HSE06 hybrid DFT run on Si4O5N2 on (001) silicon, O atom (bonded to 2 Si at 1.62 to 1.63 Å with an angle of 125°; 5.4 Å into the amorphous Si4O5N2 from the interface) in a stack (remark: one small model of the interface) finished: oxygen partial atomic charge (IAO scheme, ground state) = -0.91 e
harmonic transition-state theory on optB88-vdW//rev-vdW-DF2 run on the reaction N2H4* + Cl* → NH2NH* + HCl* on Mo/N-terminated β-Mo2N(001) (remark: the same calculation in rev-vdW-DF2 missed its lab check on barriers; no saddle, and the path may rise further) finished: log₁₀(k_−1/s⁻¹), reverse step, per site with θ = 1 for each reacting adsorbate, T = 300 °C = 11.5
detailed balance with unit sticking on rev-vdW-DF2 run on SiBr3Cl–MoSi2(110) adsorption system (tetragonal substrate, molybdenum/silicon surface termination) (remark: this method missed its lab check on binding energies) finished: log10 of the desorption rate constant in s⁻¹ at 200 °C = -8.9, log10 of the desorption rate constant in s⁻¹ at 300 °C = -4.5, log10 of the desorption rate constant in s⁻¹ at 400 °C = -1.4
PBE0-D3(BJ)//ωB97X-D3(BJ) run on gas-phase ion-pair formation e⁻ + FeMe → Fe⁺ + CH3⁻ + e⁻ (remark: not checked against measurements; a ground state's spin is unsure) finished: thermochemical threshold at 0 K = 9.66 eV
PBE0-D3(BJ) run on the gas-phase reaction B(OSiMe3)3 → B(OSiMe3)2 + OSiMe3 finished: R(B-O_LG) in the reactant, LG = leaving group = 1.364 Å, overall Wiberg-Mayer bond order between the leaving ligand and the rest of the complex = 1.07, relaxed force constant of the bond that breaks = 586 N/m, QTAIM charge of the leaving ligand in the reactant = -0.80 e, electronic dissociation energy to frozen fragments = 627 kJ mol⁻¹
rev-vdW-DF2 run on the reaction HCHO* → CH2* + O* on Si-terminated C54-TiSi2(111) finished: r(C···O) of the scissile bond in the transition structure = 2.01 Å, transition-state imaginary-mode wavenumber with immobile slab atoms, sign dropped = 426 cm⁻¹, q_Bader(ads) at the TS = -1.80 e, zero-point vibrational energy correction to the forward reaction barrier = -0.07 eV
scalar-relativistic CCSD(T) run on free pair of neutral bromine and niobium atoms, lowest electronic state found, head-on collision, by centre-of-mass energy (remark: not checked against measurements) finished: distance of closest approach at 30 eV = 1.418 Å, distance of closest approach at 100 eV = 1.143 Å, distance of closest approach at 300 eV = 0.881 Å, distance of closest approach at 1000 eV = 0.630 Å, distance of closest approach at 3000 eV = 0.4532 Å
ωB97X-D3(BJ) run on gaseous TaEtCl4, name: tetrachloro(ethyl)tantalum finished: widest angle at tantalum between two Ta–Cl bonds = 171 °
r2SCAN meta-GGA run on amorphous In-Ga mixed oxide with a molar In-to-Ga ratio of 1:2, O vacancy (charge +1; the missing O was bonded to 3 Ga; nearest metals Ga at 2.0 Å, Ga at 2.1 Å, Ga at 2.4 Å, Ga at 2.8 Å and Ga at 3.3 Å) (remark: not checked against measurements; a learned potential made the glass; this form is never the stable one in HSE06) finished: In, Ga and H hyperfine-induced ESR width (SD of the full spectrum about its centre) = 72.3 mT, standard deviation σ of the entire In, Ga and H hyperfine pattern in ESR after removing the nucleus with the largest contribution = 39.3 mT, spin-density participation ratio normalised to a cell of about 180 atoms = 0.047
r2SCAN meta-GGA run on interstitial C at the coincidence interface of NiAl(110) with Si-terminated 3C-SiC(111), one solute atom per 1.16 nm², matched at 10:14 surface cells, rotated by 10.9°, SiC strained by 1.4% and -0.6% (remark: this method missed its lab check; an idealized interface, with no sites tried inside the SiC; includes a transfer of charge that parted faces wouldn't have) finished: Δ(2γ_int) per solute atom in the Rice-Wang model, solute on the SiC fracture surface (negative = embrittling) = -0.41 eV, ΔW_sep (solute on the SiC fracture surface) = -0.06 J m⁻²
LAK on r2SCAN geometries run on amorphous In-Ga oxide (In:Ga = 1:1), Ga atom (bonded to 4 O; 3.92 Å from the defect) at interstitial H (charge +1; as a hydroxyl; nearest metals In at 2.7 Å, Ga at 2.7 Å, In at 2.7 Å, Ga at 2.8 Å and In at 2.9 Å) (remark: such values missed their lab check; a learned potential made the glass; includes a lasting rearrangement of the glass) finished: nuclear quadrupole coupling constant C_Q of ⁷¹Ga = 8.6 MHz
HSE06 on r2SCAN geometries run on a-InGaZnO4 (cooling rate 3 K/ps), Ga atom (bonded to 4 O at 1.81 to 1.97 Å) (the higher in coupling of 2 such), defect-free, quenched sample 2 (remark: such values missed their lab check; a learned potential made the glass) finished: nuclear quadrupole coupling constant C_Q of ⁷¹Ga = 27.0 MHz
a collision-limit estimate on PBE0-D3(BJ) run on gas-phase reaction Ge(OtBu)4 → Ge(OtBu)3 + OtBu (remark: not checked against measurements) finished: maximum possible log10 k∞ at 200 °C, k∞ in s⁻¹ = -19.4, maximum possible log10 k∞ at 300 °C, k∞ in s⁻¹ = -12.3, maximum possible log10 k∞ at 400 °C, k∞ in s⁻¹ = -7.3
HSE06 hybrid DFT run on wurtzite-type Zn0.67Mg0.33O substituted with lithium on 4.17% of the cation sites and compensating oxygen vacancies on 2.08% of the oxygen sites, stress-free, one quasi-random Zn30Mg16Li2O47 cell, single domain (remark: the same calculation in r2SCAN+rVV10 missed its lab check) finished: piezoelectric coefficient d33 = 14.0 pm/V, piezoelectric coefficient d31 = -6.2 pm/V, piezoelectric coefficient d15 = -8.9 pm/V, thin-film piezoelectric coefficient d33,f along c, substrate-clamped = 7.56 pm/V
rev-vdW-DF2//r2SCAN+rVV10 run on a-TiO2 (4.1 OH/nm²), reaction Hf(OiPr)4 → Hf(OiPr)3* + OiPr* (Hf(OiPr)4 = tetraisopropoxohafnium), 1.46 nm² cell (remark: not checked against measurements; one patch of a glass that a learned potential made) finished: final-state energy with products adsorbed, relative to reactants at infinite separation = -1.91 eV
HSE06 on r2SCAN+rVV10 geometries run on freestanding ZrO2 membrane with (010) faces and 6 cation layers, derived from the polar oIII polymorph (Pca2_1), polar axis c, with 4 H2O taken up on each face per 27 Å² cell (remark: not checked against measurements; some molecules are loosely bound and turn easily; sensitive to the arrangement of H; the k-mesh can miss a band edge) finished: IE (higher-E_vac face) = 8.58 eV, ionization energy of the surface with the lower vacuum level = 7.04 eV, χ (face with higher E_vac) = 3.00 eV, electron affinity of the surface with the lower vacuum level = 1.46 eV, theoretical band gap (counting any surface states) = 5.58 eV
optB88-vdW//rev-vdW-DF2 run on reaction Rh(EtCp)(cod)(g) + 9/4 CH3CH2OH(g) → Rh(s) + 9/4 CH2CO(g) + 15/2 C2H4(g), cod: 1,5-cyclooctadiene (remark: this method missed its lab check, putting depositions too far uphill) finished: reaction energy from total electronic energies = 7.18 eV, thermodynamic driving force as ΔG of reaction at 200 °C, each gas at 1 bar = 0.94 eV, thermodynamic driving force as ΔG of reaction at 300 °C, each gas at 1 bar = -0.20 eV, thermodynamic driving force as ΔG of reaction at 400 °C, each gas at 1 bar = -1.33 eV
ωB97M-V/SMD//B3LYP-D4 with no outer waters run on [RuF3(H2O)3]⁰(aq), octahedral, doublet finished: IAO partial charge of Ru = 1.48 e, IAO charge per coordinated F (avg.) = -0.69 e, mean IAO charge of the aqua ligands = 0.19 e, intrinsic atomic orbital (IAO) charge of the most positive hydrogen = 0.445 e, Ru spin population = 0.89
DD-PBE0 run on O interstitial in amorphous Ga-Zn-O (Ga:Zn = 5:1), at a site where it rests at charge 0 as a peroxide ion, with O bonded to Ga at 2.00 Å, Zn at 2.32 Å, and O bonded to Ga at 1.89 Å, Ga at 1.93 Å (remark: a learned potential made the glass; not checked against measurements, and a related check on crystals missed; one site in one model) finished: (0/2-) charge transition level below the CBM = 2.30 eV, (0/2-) charge transition level above the VBM = 2.33 eV
r2SCAN meta-GGA run on amorphous Ga-Zn mixed oxide with a molar Ga-to-Zn ratio of 2:1, Ga atom (bonded to 4 O; 3.41 Å from the defect) at interstitial H (charge +1; as a hydroxyl; nearest metals Zn at 2.2 Å, Zn at 2.4 Å, Zn at 2.5 Å, Ga at 2.7 Å and Zn at 2.9 Å) (remark: such values missed their lab check; a learned potential made the glass) finished: nuclear quadrupole coupling constant C_Q of ⁷¹Ga = -14.7 MHz, quadrupolar asymmetry parameter η_Q = 0.83
r2SCAN-D4//ωB97X-D3(BJ) run on gas-phase dissociation Rh(thd)(CO) → Rh(thd) + CO, thd: 2,2,6,6-tetramethyl-3,5-heptanedionato (remark: not checked against measurements; a ground state's spin is unsure) finished: bond dissociation energy D_0 = 2.72 eV
PBE0-D3(BJ)/SMD//B3LYP-D4 with no outer waters and a literature proton hydration energy run on dissociation of [VO2Cl(H2O)3] into [VO2Cl(OH)]⁻, H⁺ and 2 H2O in water (remark: the same calculation in ωB97M-V/SMD missed its lab check; the method's mean absolute error on like measurements is 4.1 log units) finished: negative base-10 logarithm of the acid dissociation constant at 25 °C = -6.8
HSE06 hybrid DFT run on hexagonal boron nitride, H interstitial defect next to a B-site vacancy (H_{i}–V_{B}), at the measured lattice, charge -1, spin 1/2, about C2v symmetry, nucleus: N with 2 B at 1.39 to 1.41 Å, with the most spin, mean of 2 alike finished: ¹⁴N principal hyperfine coupling constant (smallest in magnitude) = 58.6 MHz, intermediate-magnitude principal value of the ¹⁴N hyperfine tensor = 61.4 MHz, largest-magnitude principal component of the nitrogen-14 hyperfine interaction = 126 MHz, core-polarization contribution to the ¹⁴N isotropic hyperfine coupling constant = -21.8 MHz
PBEsol ΔSCF on HSE06 geometries run on SiO2/Si(001) stack compressed biaxially by 1.5%, O atom (bonded to 2 Si at 1.61 to 1.63 Å with an angle of 166°; 1.6 Å from the defect's centre; 0.4 Å into the amorphous SiO2 from the interface) at a Si dangling bond (backed by two Si and one O) (charge 0; spin moment 1 μB; 0.8 Å into the Si from the interface) in a stack (remark: atoms' shifts narrowly missed their lab check; one small model of the interface; the mean of any spin-split line) finished: E_B − ⟨E_B⟩ for O 1s (average taken inside the amorphous SiO2 without the defect) = -1.02 eV